Computed values

When PbTiO3 (space group C2/m) is calculated with r²SCAN+rVV10, the bulk modulus B is 89 GPa. As measured, PbTiO3 (tetragonal perovskite, P4mm) has a bulk modulus of 85.7 GPa (X-ray diffraction).

When Ir-193 Moessbauer spectrometry of ZrIr₂ (space group I4₁/amd) is calculated with DFT (r2SCAN), the site-averaged isomer shift δ_IS (rel. to Ir metal) is 0.66 mm/s.